{"compound": "N on Si's site with added H near the interface of HfO2/SiO2 on Si0.75Ge0.25(001) strained to Si", "system": "2.7 Å into the Si0.75Ge0.25 from interface 1, the upper (001) face of Si0.75Ge0.25 against SiO2", "method": "r2SCAN", "remark": "one site in one model; not checked against measurements", "passivation reaction energy Er (products minus reactants) using H2 molecules as the reference, with the Fermi level halfway between the Si0.75Ge0.25 band edges [eV]": -0.78}
{"compound": "oxygen vacancy with 2 incorporated hydrogen atoms near the interface of amorphous HfO2 on amorphous In2O3", "system": "depth in a-HfO2 = 2.0 Å, relative to interface 1", "method": "HISS", "remark": "one site in one model; a lower structure may be missing; the passivant doesn't stay bonded at the defect; not checked against measurements", "passivation energy with respect to molecular H2 for EF at midgap of amorphous In2O3 (exothermic < 0) [eV]": -4.97}
{"compound": "Ga-site W with added H close to the a-Al2O3/a-InGaZnO4 interface", "system": "depth in a-InGaZnO4 = 0.5 Å, relative to interface 1", "method": "r2SCAN", "remark": "one site in one model; includes a wider rearrangement of the stack; the passivant doesn't stay bonded at the defect; not checked against measurements", "passivation energy with respect to molecular H2 for EF at midgap of amorphous InGaZnO4 (exothermic < 0) [eV]": -0.72}
{"compound": "N on O's site with added H near the interface of amorphous Al2O3 on bixbyite In2O3(001)", "system": "0.1 Å into the bixbyite In2O3 from interface 1", "method": "r2SCAN", "remark": "one site in one model; not checked against measurements", "passivation energy (negative if exothermic) referenced to molecular H2, for EF at mid-gap in bixbyite In2O3 [eV]": -2.41}
{"compound": "a C dangling bond (backed by three C, a C on a Si site of the top layer) with added H near the interface of SiO2 on the polar faces of 4H-SiC (model 4)", "system": "1.1 Å into the 4H-SiC from interface 1, the Si face, (0001), of 4H-SiC against SiO2", "method": "r2SCAN", "remark": "one site in one model; a lower structure may be missing; the same calculation in HSE06 missed its lab check", "reaction energy of defect passivation against molecular H2, with the Fermi level half the band gap above the 4H-SiC valence band edge (positive if endothermic, negative if exothermic) [eV]": -1.72}
{"compound": "Ge dangling bond (backed by two Ge and one Si) with added H near the interface of SiO2 on relaxed Si0.25Ge0.75(001)", "system": "0.5 Å from interface 2 on the Si0.25Ge0.75 side", "method": "HSE06", "remark": "one site in one model; a lower structure may be missing; this method missed its lab check", "passivation reaction energy Er (products minus reactants) using H2 molecules as the reference, with the Fermi level halfway between the Si0.25Ge0.75 band edges [eV]": -0.83}
{"compound": "Ga vacancy with added 3 H near the interface of amorphous SiO2 on amorphous InGaZnO4 (model 2)", "system": "depth in a-InGaZnO4 = 2.4 Å, relative to interface 1", "method": "HISS", "remark": "one site in one model; includes a wider rearrangement of the stack; not checked against measurements", "passivation energy with respect to molecular H2 for EF at midgap of amorphous InGaZnO4 (exothermic < 0) [eV]": -6.05}
{"compound": "an O vacancy with added 2 H near the interface of amorphous Al2O3 on amorphous InGaZn4O7", "system": "0.4 Å into the amorphous Al2O3 from interface 2", "method": "HSE06", "remark": "one site in one model; a nearby site is lower; a lower state of another sort isn't counted; includes a wider rearrangement of the stack; an unsure charge correction; a lower structure may be missing; the passivant doesn't stay bonded at the defect; not checked against measurements", "passivation energy with respect to molecular H2 for EF at midgap of amorphous InGaZn4O7 (exothermic < 0) [eV]": -2.91}
{"compound": "oxygen-vacancy–hydrogen complex near the interface of an amorphous Al2O3 film on amorphous InGa3Zn2O8", "system": "depth in a-InGa3Zn2O8 = 4.9 Å, relative to interface 1", "method": "r2SCAN", "remark": "one site in one model; a lower structure may be missing; the passivant doesn't stay bonded at the defect; includes a wider rearrangement of the stack; its depth differs with its charge; not checked against measurements", "passivation energy with respect to molecular H2 for EF at midgap of amorphous InGa3Zn2O8 (exothermic < 0) [eV]": -1.58}
{"compound": "N dangling bond (backed by three Ga) with added H near the interface of SiO2 on the polar faces of GaN", "system": "depth 1.1 Å in the GaN, N-polar (000-1) face against SiO2, interface 2", "method": "HSE06", "remark": "one site in one model; a lower structure may be missing; not checked against measurements", "passivation reaction energy Er (products minus reactants) using H2 molecules as the reference, with the Fermi level halfway between the GaN band edges [eV]": -2.71}
{"compound": "Si vacancy with added 3 H near the interface of SiO2 on Si(001) (model 3)", "system": "3.4 Å from interface 1 on the Si side", "method": "HISS", "remark": "one site in one model; a nearby site is lower; a lower state of another sort isn't counted; includes a wider rearrangement of the stack; not checked against measurements", "energy change on passivation, with atoms exchanged with H2 molecules and the Fermi level at the centre of the silicon band gap (negative if energy is released) [eV]": -2.44}
{"compound": "oxygen vacancy with 2 incorporated hydrogen atoms near the interface of amorphous HfO2 on amorphous InGaZn4O7", "system": "depth in a-HfO2 = 5.4 Å, relative to interface 1", "method": "HISS", "remark": "one site in one model; the defect moves or rebonds away from this site; a lower structure may be missing; the passivant doesn't stay bonded at the defect; not checked against measurements", "passivation energy with respect to molecular H2 for EF at midgap of amorphous InGaZn4O7 (exothermic < 0) [eV]": -3.55}
{"compound": "an In vacancy with added H near the interface of amorphous Al2O3 on amorphous In3GaZn2O8", "system": "2.3 Å into the amorphous In3GaZn2O8 from interface 1", "method": "HISS", "remark": "one site in one model; the defect moves or rebonds away from this site; the passivant doesn't stay bonded at the defect; not checked against measurements", "passivation energy with respect to molecular H2 for EF at midgap of amorphous In3GaZn2O8 (exothermic < 0) [eV]": -2.62}
{"compound": "Ga dangling bond (backed by three As) with added H near the interface of HfO2 on GaAs(110)", "system": "0.9 Å inside GaAs from its lower (110) interface with HfO2 (interface 2)", "method": "r2SCAN", "remark": "one site in one model; a lower structure may be missing; not checked against measurements", "passivation reaction energy Er (products minus reactants) using H2 molecules as the reference, with the Fermi level halfway between the GaAs band edges [eV]": -0.38}
{"compound": "Si dangling bond (backed by three N) with added H near the interface of SiO2 on Si3N4 (model 2)", "system": "depth in a-Si3N4 = 5.4 Å, relative to interface 1", "method": "r2SCAN", "remark": "one site in one model; the defect moves or rebonds away from this site; a lower structure may be missing; not checked against measurements", "passivation energy with respect to molecular H2 for EF at midgap of amorphous Si3N4 (exothermic < 0) [eV]": -0.23}
{"compound": "Ga-site W with added H close to the a-HfO2/a-InGa3Zn2O8 interface", "system": "depth in a-InGa3Zn2O8 = 4.0 Å, relative to interface 1", "method": "HSE06", "remark": "one site in one model; includes a wider rearrangement of the stack; not checked against measurements", "passivation energy with respect to molecular H2 for EF at midgap of amorphous InGa3Zn2O8 (exothermic < 0) [eV]": -2.22}